Computed values

Crystal & Space group & Method & Orientationally averaged refractive index in the long-wavelength limit \\
\hline
SrCaAsI & R3m & GGA-PBEsol & 2.533 \\